We ran DFT-r2SCAN on orthorhombic Ga2O3 (No. 70) and found that its crystal density is 6.02 g/cm3, its E_hull (compound itself excluded from the hull) is 149 meV atom⁻¹ and its atomization energy per atom is 4.78 eV/atom. Measurements on Ga2O3 (alpha, R-3c) find a density of 6.44 g/cm³. Measurements on Ga2O3 (β, monoclinic, C2/m) find a cohesive energy of 4.9031 eV per atom (0 K).
We ran r2SCAN+rVV10 on monoclinic Mg3NTe2 (No. 12) and found that its crystal density is 3.99 g/cm3 and its atomization energy per atom is 3.22 eV/atom.
We ran DFT-r2SCAN on tetragonal V2Al (No. 139) and found that its crystal density is 5.05 g/cm3, its atomization energy per atom is 4.54 eV/atom and its density of states at the Fermi energy is 0.843 per eV per atom.
We ran r2SCAN+U on monoclinic CaBiGaO4 (No. 14) (spin-restricted) and found that its crystal density is 5.96 g/cm3.
We ran r2SCAN+rVV10 on Sn2SbO6 (Cc) and found that its crystal density is 6.83 g/cm3, its E_hull (compound itself excluded from the hull) is 27 meV atom⁻¹ and its atomization energy per atom is 4.78 eV/atom.
When orthorhombic TiGeSi (No. 63) is calculated with DFT-r2SCAN, the crystal density is 5.40 g/cm3, the E_hull (compound itself excluded from the hull) is 57 meV atom⁻¹ and the density of states at the Fermi energy is 0.23 per eV per atom.
When Y9Fe4Ni2 (P-1) is calculated with DFT-r2SCAN, the crystal density is 5.33 g/cm3, the atomization energy per atom is 4.33 eV/atom and the density of states at the Fermi energy is 0.813 per eV per atom.
When monoclinic Mn2CoGe (No. 8) is calculated with DFT-r2SCAN, the crystal density is 7.63 g/cm3, the E_hull (compound itself excluded from the hull) is 153 meV atom⁻¹, the atomization energy per atom is 3.84 eV/atom and the density of states at the Fermi energy is 0.51 per eV per atom.
We ran r2SCAN+rVV10 on monoclinic In2SiTe5 (No. 4) and found that its crystal density is 5.41 g/cm3, its E_hull (compound itself excluded from the hull) is 49 meV atom⁻¹ and its atomization energy per atom is 3.10 eV/atom.
When monoclinic Zn2Al2PN5 (No. 4) is calculated with r2SCAN+rVV10, the crystal density is 4.58 g/cm3, the E_hull (compound itself excluded from the hull) is -20 meV atom⁻¹ and the atomization energy per atom is 4.89 eV/atom.
We ran r2SCAN+U on monoclinic Ni2Ga2O5 (No. 11) and found that its crystal density is 6.27 g/cm3 and its E_hull (compound itself excluded from the hull) is 37 meV atom⁻¹.
When Ta4N (P21/c) is calculated with DFT-r2SCAN, the crystal density is 15.75 g/cm3, the E_hull (compound itself excluded from the hull) is 2 meV atom⁻¹, the atomization energy per atom is 7.95 eV/atom and the density of states at the Fermi energy is 0.52 per eV per atom.
When MnRh2O5H (P63/mmc) is calculated with DFT-r2SCAN, the crystal density is 6.42 g/cm3, the E_hull (compound itself excluded from the hull) is 43 meV atom⁻¹ and the atomization energy per atom is 4.65 eV/atom.
We ran DFT-r2SCAN on rhombohedral Na4MoSe5 (No. 166) and found that its crystal density is 4.24 g/cm3, its E_hull (compound itself excluded from the hull) is 255 meV atom⁻¹, its atomization energy per atom is 3.00 eV/atom and its density of states at the Fermi energy is 0.36 per eV per atom.
We ran r2SCAN+U on triclinic Ag6MgMo10O33 (No. 1) and found that its crystal density is 5.24 g/cm3 and its E_hull (compound itself excluded from the hull) is 50 meV atom⁻¹.
When GaNbWS5 (P63mc) is calculated with r2SCAN+rVV10, the crystal density is 5.62 g/cm3, the E_hull (compound itself excluded from the hull) is 233 meV atom⁻¹, the atomization energy per atom is 4.99 eV/atom and the density of states at the Fermi energy is 0.50 per eV per atom.
We ran DFT-r2SCAN on orthorhombic Ti2RuO (No. 63) and found that its crystal density is 6.89 g/cm3, its atomization energy per atom is 6.29 eV/atom and its density of states at the Fermi energy is 0.451 per eV per atom.
We ran DFT-r2SCAN on cubic V6NiSn (No. 200) and found that its crystal density is 7.24 g/cm3, its E_hull (compound itself excluded from the hull) is 97 meV atom⁻¹, its atomization energy per atom is 4.55 eV/atom and its density of states at the Fermi energy is 0.86 per eV per atom.
We ran r2SCAN+rVV10 on monoclinic HfInBiSe (No. 3) and found that its crystal density is 8.27 g/cm3, its E_hull (compound itself excluded from the hull) is 53 meV atom⁻¹, its atomization energy per atom is 4.30 eV/atom and its density of states at the Fermi energy is 0.16 per eV per atom.
When monoclinic Ru2AgP3 (No. 11) (spin-restricted) is calculated with r2SCAN+rVV10, the crystal density is 7.58 g/cm3, the atomization energy per atom is 5.04 eV/atom and the density of states at the Fermi energy is 0.201 per eV per atom.
We ran r2SCAN+U on orthorhombic CuInO3 (No. 62) and found that its crystal density is 7.28 g/cm3 and its E_hull (compound itself excluded from the hull) is 110 meV atom⁻¹.
When tetragonal Ta2VBi (No. 140) is calculated with r2SCAN+rVV10, the crystal density is 13.91 g/cm3, the E_hull (compound itself excluded from the hull) is 287 meV atom⁻¹, the atomization energy per atom is 5.81 eV/atom and the density of states at the Fermi energy is 0.80 per eV per atom.
We ran DFT-r2SCAN on monoclinic Mn5Al2Si3 (No. 4) and found that its crystal density is 5.41 g/cm3, its E_hull (compound itself excluded from the hull) is 80 meV atom⁻¹, its atomization energy per atom is 4.00 eV/atom and its density of states at the Fermi energy is 0.40 per eV per atom.
We ran r2SCAN+U on gillespite II (BaFeSi4O10) and found that its crystal density is 3.41 g/cm3 and its E_hull (compound itself excluded from the hull) is -1 meV atom⁻¹. In experiments on BaFeSi4O10 (gillespite, P4/ncc), the density is 3.402 g/cm³.
We ran r2SCAN+rVV10 on trigonal Cu2Mo2S5 (No. 147) and found that its crystal density is 4.80 g/cm3, its E_hull (compound itself excluded from the hull) is 80 meV atom⁻¹ and its atomization energy per atom is 4.62 eV/atom.
We ran r2SCAN+rVV10 on Na4CdO3 (Cc) and found that its crystal density is 3.36 g/cm3, its E_hull (compound itself excluded from the hull) is 39 meV atom⁻¹ and its atomization energy per atom is 3.15 eV/atom.
When Fe3Cu5 (C2/m) is calculated with DFT-r2SCAN, the crystal density is 8.64 g/cm3, the E_hull (compound itself excluded from the hull) is 46 meV atom⁻¹, the atomization energy per atom is 4.14 eV/atom and the density of states at the Fermi energy is 0.44 per eV per atom.
When tetragonal Co5Pd3 (No. 123) is calculated with DFT-r2SCAN, the crystal density is 10.18 g/cm3, the E_hull (compound itself excluded from the hull) is 13 meV atom⁻¹, the atomization energy per atom is 4.49 eV/atom and the density of states at the Fermi energy is 0.78 per eV per atom.
When Cu2HfO5 (P21/m) is calculated with DFT-r2SCAN, the crystal density is 7.29 g/cm3, the E_hull (compound itself excluded from the hull) is 71 meV atom⁻¹ and the atomization energy per atom is 5.29 eV/atom.
We ran DFT-r2SCAN on hexagonal VWFe6 (No. 187) and found that its crystal density is 9.52 g/cm3, its E_hull (compound itself excluded from the hull) is 275 meV atom⁻¹, its atomization energy per atom is 4.88 eV/atom and its density of states at the Fermi energy is 0.59 per eV per atom.
When monoclinic CoGeNS2 (No. 4) is calculated with r2SCAN+rVV10, the crystal density is 4.14 g/cm3, the E_hull (compound itself excluded from the hull) is 140 meV atom⁻¹ and the atomization energy per atom is 4.27 eV/atom.
We ran r2SCAN+U+rVV10 on tetragonal Cu3PdO3 (No. 91) and found that its crystal density is 6.61 g/cm3 and its E_hull (compound itself excluded from the hull) is 61 meV atom⁻¹.